Computed values

## orthorhombic Hf3SnO8 (No. 65)
r2SCAN meta-GGA results
CBM effective mass: 0.67 m_e

## trigonal ordered Mg0.5Zn0.5S (No. 156)
DFT-LDA results
CBM effective mass: 0.19 m_e